{"compound": "Ti3TcZn", "space_group": "I4mm", "method": "r2SCAN", "shear modulus [GPa]": 62, "Young's modulus [GPa]": 163}
{"compound": "Sc2BSe", "space_group": "P63/mmc", "method": "PBEsol", "shear modulus [GPa]": 57, "Young's modulus [GPa]": 144}
{"compound": "InN", "space_group": "P63mc", "method": "r2SCAN", "shear modulus [GPa]": 56, "Young's modulus [GPa]": 148}
{"compound": "PaRuGe", "space_group": "P21/m", "method": "r2SCAN", "shear modulus [GPa]": 34, "Young's modulus [GPa]": 93}
{"compound": "HfGe4S6", "space_group": "P-1", "method": "r2SCAN+rVV10", "shear modulus [GPa]": 15, "Young's modulus [GPa]": 36}
{"compound": "CsCl-type ScCo", "method": "r2SCAN", "shear modulus [GPa]": 66, "Young's modulus [GPa]": 163}
{"compound": "LiNi4O8", "space_group": "C2/m, #12", "method": "r2SCAN+U", "shear modulus [GPa]": 46, "Young's modulus [GPa]": 115}
{"compound": "CaDy3Ni6P6O2", "space_group": "P4mm", "method": "LDA", "shear modulus [GPa]": 69, "Young's modulus [GPa]": 177}
{"compound": "Ba3Ta2O7", "space_group": "I4/mmm, #139", "method": "r2SCAN", "shear modulus [GPa]": 71, "Young's modulus [GPa]": 183}
{"compound": "Y2InThN2", "space_group": "P63/mmc", "method": "PBEsol", "shear modulus [GPa]": 63, "Young's modulus [GPa]": 158}
{"compound": "Tl2GaGe3SiBO12", "space_group": "I-4, #82", "method": "r2SCAN", "shear modulus [GPa]": 26, "Young's modulus [GPa]": 67}
{"compound": "Mg2Zn3Ti5O15", "space_group": "R-3", "method": "r2SCAN+U", "shear modulus [GPa]": 74, "Young's modulus [GPa]": 196}
{"compound": "ScHfTiN3", "space_group": "Imm2, #44", "method": "r2SCAN", "shear modulus [GPa]": 184, "Young's modulus [GPa]": 446}
{"compound": "CuAu-ordered InGaP2", "method": "r2SCAN", "shear modulus [GPa]": 43, "Young's modulus [GPa]": 110}
{"compound": "CuCdPtO4", "space_group": "P2/m, #10", "method": "r2SCAN+rVV10", "shear modulus [GPa]": 41, "Young's modulus [GPa]": 111}
{"compound": "TlNbO2F2", "space_group": "Cm, #8", "method": "r2SCAN+rVV10", "shear modulus [GPa]": 22.7, "Young's modulus [GPa]": 57.7}
{"compound": "beta-Ta3Ge", "method": "PBEsol", "shear modulus [GPa]": 82, "Young's modulus [GPa]": 219}
{"compound": "Sb2TeSe2", "space_group": "Pnma, #62", "method": "r2SCAN+D4", "shear modulus [GPa]": 10, "Young's modulus [GPa]": 26}
{"compound": "InAl3Bi4", "space_group": "I-42m, #121", "method": "r2SCAN", "shear modulus [GPa]": 23, "Young's modulus [GPa]": 59}
{"compound": "Zn4Se3S", "space_group": "P-43m, #215", "method": "r2SCAN", "shear modulus [GPa]": 31, "Young's modulus [GPa]": 81}
{"compound": "trifluorosulfonium tetrafluoroborate", "space_group": "Pnma, #62", "method": "r2SCAN+rVV10", "shear modulus [GPa]": 8, "Young's modulus [GPa]": 21}
{"compound": "TiMo7", "space_group": "P4/mmm, #123", "method": "r2SCAN", "shear modulus [GPa]": 109, "Young's modulus [GPa]": 285}
{"compound": "HgNbHSe2", "space_group": "P-6m2", "method": "r2SCAN+rVV10", "shear modulus [GPa]": 21, "Young's modulus [GPa]": 55}
{"compound": "K2AgAuTe2", "space_group": "C2/m, #12", "method": "r2SCAN", "shear modulus [GPa]": 5, "Young's modulus [GPa]": 12}
{"compound": "TiTeSe", "space_group": "P3m1, #156", "method": "r2SCAN+rVV10", "shear modulus [GPa]": 22, "Young's modulus [GPa]": 53}
{"compound": "Si2P2S", "space_group": "Cmc21, #36", "method": "r2SCAN+rVV10", "shear modulus [GPa]": 41, "Young's modulus [GPa]": 97}
{"compound": "Sr7LaO8", "space_group": "Fm-3m, #225", "method": "r2SCAN+rVV10", "shear modulus [GPa]": 62, "Young's modulus [GPa]": 154}
{"compound": "Mn2Ge3O8", "space_group": "C2/m, #12", "method": "r2SCAN+U", "shear modulus [GPa]": 57, "Young's modulus [GPa]": 153}
{"compound": "BaPt3O4", "space_group": "Pm-3n", "method": "r2SCAN", "shear modulus [GPa]": 74, "Young's modulus [GPa]": 196}
{"compound": "Cu2MgTiO4", "space_group": "C2/m", "method": "r2SCAN+U", "shear modulus [GPa]": 53, "Young's modulus [GPa]": 142}
{"compound": "NbCuGaAl", "space_group": "Pmmm", "method": "r2SCAN", "shear modulus [GPa]": 92, "Young's modulus [GPa]": 229}
{"compound": "MnFeS2", "space_group": "P-3m1, #164", "method": "r2SCAN", "shear modulus [GPa]": 46, "Young's modulus [GPa]": 118}